harmonic transition-state theory on optB88-vdW//rev-vdW-DF2 run on reaction dmbd* → CH3C(CH2)C(CH2)CH2* + H* on Ru(10-15), dmbd: 2,3-dimethylbutadiene (remark: the same calculation in rev-vdW-DF2 missed its lab check on barriers) finished: log10 of the forward rate coefficient in s⁻¹ at 200 °C = 7.1, log10 of the forward rate coefficient in s⁻¹ at 300 °C = 8.0, log10 of the forward rate coefficient in s⁻¹ at 400 °C = 8.7, log10 of the reverse rate coefficient in s⁻¹ per surface site at 300 °C, for unit coverages of the reacting species = 6.4, log10 of the reaction probability per incident gas molecule at 300 °C = 0.0
harmonic transition-state theory on optB88-vdW//rev-vdW-DF2 run on surface reaction H2O_ads + Br_ads → HBr_ads + OH_ads on Si-terminated Mo3Si(110) (remark: the same calculation in rev-vdW-DF2 missed its lab check on barriers) finished: base-10 logarithm of the per-site forward rate constant in s⁻¹ at 200 °C and unit coverages = 6.1, base-10 logarithm of the per-site forward rate constant in s⁻¹ at 300 °C and unit coverages = 7.3, base-10 logarithm of the per-site forward rate constant in s⁻¹ at 400 °C and unit coverages = 8.1, log10 of the reverse rate coefficient in s⁻¹ per surface site at 300 °C, for unit coverages of the reacting species = 11.4
harmonic transition-state theory on rev-vdW-DF2 run on decomposition of adsorbed Al(CH3CH(CH2)CH3)(CH3O) to adsorbed Al(CH3O) and CH3CH(CH2)CH3 on aluminum-terminated Al3Ta(110) (remark: this method missed its lab check on barriers; no saddle, and the path may rise further) finished: log10 of the forward rate coefficient in s⁻¹ at 200 °C = 1.9, log10 of the forward rate coefficient in s⁻¹ at 300 °C = 3.9, log10 of the forward rate coefficient in s⁻¹ at 400 °C = 5.3, log10 of the reverse rate coefficient in s⁻¹ per surface site at 300 °C, for unit coverages of the reacting species = 11.6
harmonic transition-state theory on r2SCAN+rVV10//rev-vdW-DF2 run on the reaction Zn(C2H5)* + H* → Zn* + C2H6* on Co(0001) (remark: the same calculation in rev-vdW-DF2 missed its lab check on barriers) finished: base-10 logarithm of the per-site forward rate constant in s⁻¹ at 200 °C and unit coverages = -3.7, base-10 logarithm of the per-site forward rate constant in s⁻¹ at 300 °C and unit coverages = -0.7, base-10 logarithm of the per-site forward rate constant in s⁻¹ at 400 °C and unit coverages = 1.3, log10 of the reverse rate coefficient in s⁻¹ per surface site at 300 °C, for unit coverages of the reacting species = 0.0
harmonic transition-state theory on optB88-vdW//rev-vdW-DF2 run on formation of Me-amd* and O* from CH3NC(CH3)(O)NCH3* on the (111) surface of copper, Me-amd: N,N'-dimethylacetamidinate (remark: the same calculation in rev-vdW-DF2 missed its lab check on barriers) finished: log10 of the forward rate coefficient in s⁻¹ at 200 °C = 11.4, log10 of the forward rate coefficient in s⁻¹ at 300 °C = 11.7, log10 of the forward rate coefficient in s⁻¹ at 400 °C = 11.9, log10 of the reverse rate coefficient in s⁻¹ per surface site at 300 °C, for unit coverages of the reacting species = -0.6
harmonic transition-state theory on rev-vdW-DF2 run on Al–I bond cleavage AlI* → Al* + I* on the Al/Co-terminated (110) face of CoAl (remark: this method missed its lab check on barriers; an earlier saddle may be higher) finished: log10 of the forward rate coefficient in s⁻¹ at 200 °C = 8.2, log10 of the forward rate coefficient in s⁻¹ at 300 °C = 8.9, log10 of the forward rate coefficient in s⁻¹ at 400 °C = 9.4, log10 of the reverse rate coefficient in s⁻¹ per surface site at 300 °C, for unit coverages of the reacting species = 7.7, log10 of the reaction probability per incident gas molecule at 300 °C = 0.0
harmonic transition-state theory on r2SCAN+rVV10//rev-vdW-DF2 run on CH2CH* dissociation to CH2* + CH* on CoSi2(111)-Si (remark: the same calculation in rev-vdW-DF2 missed its lab check on barriers) finished: log10 of the forward rate coefficient in s⁻¹ at 200 °C = -4.7, log10 of the forward rate coefficient in s⁻¹ at 300 °C = -1.6, log10 of the forward rate coefficient in s⁻¹ at 400 °C = 0.6, log10 of the reverse rate coefficient in s⁻¹ per surface site at 300 °C, for unit coverages of the reacting species = 5.8
harmonic transition-state theory on rev-vdW-DF2 run on surface reaction SiF3N(CH3)2(ad) → N(CH3)2(ad) + SiF3(ad) on Si-terminated MoSi2(10-11) (hexagonal phase) (remark: this method missed its lab check on barriers; the saddle is mainly another motion than the bond's breaking) finished: log10 of the forward rate coefficient in s⁻¹ at 200 °C = 5.4, log10 of the forward rate coefficient in s⁻¹ at 300 °C = 6.4, log10 of the forward rate coefficient in s⁻¹ at 400 °C = 7.0, log10 of the reverse rate coefficient in s⁻¹ per surface site at 300 °C, for unit coverages of the reacting species = 2.5, log10 of the reaction probability per incident gas molecule at 300 °C = -6.5
harmonic transition-state theory on rev-vdW-DF2 run on the reaction Rh(hfac)(CO)2* → Rh(CO)2* + hfac* on Rh(111), hfac: hexafluoroacetylacetonate (remark: this method missed its lab check on barriers) finished: log10 of the forward rate coefficient in s⁻¹ at 200 °C = 3.9, log10 of the forward rate coefficient in s⁻¹ at 300 °C = 5.5, log10 of the forward rate coefficient in s⁻¹ at 400 °C = 6.6, log10 of the reverse rate coefficient in s⁻¹ per surface site at 300 °C, for unit coverages of the reacting species = 6.7, log10 of the reaction probability per incident gas molecule at 300 °C = 0.0
harmonic transition-state theory on optB88-vdW//rev-vdW-DF2 run on splitting of IrH(PF3)2* into IrH(PF3)* + PF3* on the mixed aluminum/iridium-terminated IrAl(110) surface (remark: the same calculation in rev-vdW-DF2 missed its lab check on barriers; only an estimate, as no saddle converged) finished: log10 of the forward rate coefficient in s⁻¹ at 200 °C = 2.8, log10 of the forward rate coefficient in s⁻¹ at 300 °C = 4.5, log10 of the forward rate coefficient in s⁻¹ at 400 °C = 5.7, log10 of the reverse rate coefficient in s⁻¹ per surface site at 300 °C, for unit coverages of the reacting species = 0.9
harmonic transition-state theory on rev-vdW-DF2 run on the reaction Ru(Me-amd)(CO)* → Ru(CO)* + Me-amd* on Al-terminated RuAl(100), Me-amd: N,N'-dimethylacetamidinate (remark: this method missed its lab check on barriers) finished: log10 of the forward rate coefficient in s⁻¹ at 200 °C = 4.7, log10 of the forward rate coefficient in s⁻¹ at 300 °C = 6.2, log10 of the forward rate coefficient in s⁻¹ at 400 °C = 7.3
harmonic transition-state theory on optB88-vdW//rev-vdW-DF2 run on *CH2C → *CHC + *H over Mo(110) (remark: the same calculation in rev-vdW-DF2 missed its lab check on barriers; the saddle is mainly another motion than the bond's breaking) finished: log10 of the forward rate coefficient in s⁻¹ at 200 °C = 11.4, log10 of the forward rate coefficient in s⁻¹ at 300 °C = 11.6, log10 of the forward rate coefficient in s⁻¹ at 400 °C = 11.7, log10 of the reverse rate coefficient in s⁻¹ per surface site at 300 °C, for unit coverages of the reacting species = 3.3
harmonic transition-state theory on r2SCAN+rVV10//rev-vdW-DF2 run on ligand dissociation Ir(CF3C(O)CC(CF3)O)(CO)2* → Ir(CO)2* + CF3C(O)CC(CF3)O* on the (111) facet of Ir (remark: the same calculation in rev-vdW-DF2 missed its lab check on barriers; the barrier may be far too high, as the path may not begin at the reactant's lowest pose) finished: log10 of the forward rate coefficient in s⁻¹ at 200 °C = 7.7, log10 of the forward rate coefficient in s⁻¹ at 300 °C = 8.7, log10 of the forward rate coefficient in s⁻¹ at 400 °C = 9.4, log10 of the reverse rate coefficient in s⁻¹ per surface site at 300 °C, for unit coverages of the reacting species = 9.2
harmonic transition-state theory on r2SCAN+rVV10//rev-vdW-DF2 run on the reaction CH3CH2CH2* → CH3CHCH2* + H* on Si-terminated tetragonal WSi2(112) (remark: the same calculation in rev-vdW-DF2 missed its lab check on barriers; the barrier may be too low, as DFT didn't follow the whole path) finished: log10 of the forward rate coefficient in s⁻¹ at 200 °C = -4.7, log10 of the forward rate coefficient in s⁻¹ at 300 °C = -1.5, log10 of the forward rate coefficient in s⁻¹ at 400 °C = 0.7, log10 of the reverse rate coefficient in s⁻¹ per surface site at 300 °C, for unit coverages of the reacting species = -0.6
harmonic transition-state theory on optB88-vdW//rev-vdW-DF2 run on *CH3CH(CH3)OH → *CH3CH(CH2)OH + *H over Ni(111) (remark: the same calculation in rev-vdW-DF2 missed its lab check on barriers) finished: log10 of the forward rate coefficient in s⁻¹ at 200 °C = 3.8, log10 of the forward rate coefficient in s⁻¹ at 300 °C = 5.2, log10 of the forward rate coefficient in s⁻¹ at 400 °C = 6.3, log10 of the reverse rate coefficient in s⁻¹ per surface site at 300 °C, for unit coverages of the reacting species = 7.0, log10 of the reaction probability per incident gas molecule at 300 °C = -4.7
harmonic transition-state theory on r2SCAN+rVV10//rev-vdW-DF2 run on Ti(C2H5)(CH3)Cl2* + H* → Ti(CH3)Cl2* + C2H6* over the Al-terminated γ-TiAl (110) surface (remark: the same calculation in rev-vdW-DF2 missed its lab check on barriers; a much lower path may exist; the slab's lower magnetic state isn't used) finished: base-10 logarithm of the per-site forward rate constant in s⁻¹ at 200 °C and unit coverages = -2.0, base-10 logarithm of the per-site forward rate constant in s⁻¹ at 300 °C and unit coverages = 0.7, base-10 logarithm of the per-site forward rate constant in s⁻¹ at 400 °C and unit coverages = 2.7
harmonic transition-state theory on RPBE//rev-vdW-DF2 run on reaction Ta((CH3)3CN)(N(CH3)2)(NH)* → Ta((CH3)3CN)(NH)* + N(CH3)2* on N-terminated ε-TaN(10-11) (remark: the saddle has no imaginary mode on a rigid slab; the barrier may be too low, as DFT didn't follow the whole path) finished: log10 of the forward rate coefficient in s⁻¹ at 200 °C = -0.9, log10 of the forward rate coefficient in s⁻¹ at 300 °C = 1.3, log10 of the forward rate coefficient in s⁻¹ at 400 °C = 2.9, log10 of the reverse rate coefficient in s⁻¹ per surface site at 300 °C, for unit coverages of the reacting species = 5.3
harmonic transition-state theory on r2SCAN+rVV10//rev-vdW-DF2 run on reaction SiH2SiH2* → 2 SiH2* on Co/Si-terminated CoSi(100) precovered with 12.8 Si per nm², 1.17 nm² cell (remark: the same calculation in rev-vdW-DF2 missed its lab check on clean surfaces' barriers; the surface itself rearranges; the slab's lower magnetic state isn't used) finished: log10 of the forward rate coefficient in s⁻¹ at 200 °C = 0.9, log10 of the forward rate coefficient in s⁻¹ at 300 °C = 3.1, log10 of the forward rate coefficient in s⁻¹ at 400 °C = 4.6
harmonic transition-state theory on r2SCAN+rVV10//rev-vdW-DF2 run on reaction Pt(MeCp)(CH3)3* → Pt(MeCp)(CH3)2* + CH3* on Si-terminated PtSi(011) (axes b < a < c) (remark: the same calculation in rev-vdW-DF2 missed its lab check on barriers) finished: log10 of the forward rate coefficient in s⁻¹ at 200 °C = 6.4, log10 of the forward rate coefficient in s⁻¹ at 300 °C = 7.6, log10 of the forward rate coefficient in s⁻¹ at 400 °C = 8.4, log10 of the reverse rate coefficient in s⁻¹ per surface site at 300 °C, for unit coverages of the reacting species = -19.9, log10 of the reaction probability per incident gas molecule at 300 °C = -0.4
harmonic transition-state theory on r2SCAN+rVV10//rev-vdW-DF2 run on Al(CH3)I* → Al(CH3)* + I* on the Al-terminated Al3Ti(110) surface (remark: the same calculation in rev-vdW-DF2 missed its lab check on barriers) finished: log10 of the forward rate coefficient in s⁻¹ at 200 °C = 11.8, log10 of the forward rate coefficient in s⁻¹ at 300 °C = 11.9, log10 of the forward rate coefficient in s⁻¹ at 400 °C = 12.0, log10 of the reverse rate coefficient in s⁻¹ per surface site at 300 °C, for unit coverages of the reacting species = 12.1
harmonic transition-state theory on rev-vdW-DF2 run on the reaction cyclo[CH(SiI2)CHCHCHCH]* → (Cp)* + SiI2* on Si-terminated C54-TiSi2(111) (remark: this method missed its lab check on barriers) finished: log10 of the forward rate coefficient in s⁻¹ at 200 °C = 8.8, log10 of the forward rate coefficient in s⁻¹ at 300 °C = 9.5, log10 of the forward rate coefficient in s⁻¹ at 400 °C = 10.0
harmonic transition-state theory on r2SCAN+rVV10//rev-vdW-DF2 run on the reaction C2H4* → 2 CH2* on Si-terminated TaSi2(10-12) (remark: the same calculation in rev-vdW-DF2 missed its lab check on barriers; the surface itself rearranges) finished: log10 of the forward rate coefficient in s⁻¹ at 200 °C = 3.0, log10 of the forward rate coefficient in s⁻¹ at 300 °C = 4.8, log10 of the forward rate coefficient in s⁻¹ at 400 °C = 6.2, log10 of the reverse rate coefficient in s⁻¹ per surface site at 300 °C, for unit coverages of the reacting species = 1.9, log10 of the reaction probability per incident gas molecule at 300 °C = -1.5
harmonic transition-state theory on optB88-vdW//rev-vdW-DF2 run on reaction HCOOH* + Cl* → HCOO* + HCl* on the W(110) surface (remark: the same calculation in rev-vdW-DF2 missed its lab check on barriers; a lower path, on which other bonds change too, may exist) finished: base-10 logarithm of the per-site forward rate constant in s⁻¹ at 200 °C and unit coverages = -0.6, base-10 logarithm of the per-site forward rate constant in s⁻¹ at 300 °C and unit coverages = 1.9, base-10 logarithm of the per-site forward rate constant in s⁻¹ at 400 °C and unit coverages = 3.7, log10 of the reverse rate coefficient in s⁻¹ per surface site at 300 °C, for unit coverages of the reacting species = 10.4